Computed values

compound, space group, system, theory, empty surface states below conduction bottom [eV], tensile surface stress averaged over directions [N/m]
Bi₂Ba₆Te₃O₁₈, "Immm, orthorhombic", "(011) surface, Ba termination above O and 2 O", r²SCAN, 0.21, 1.1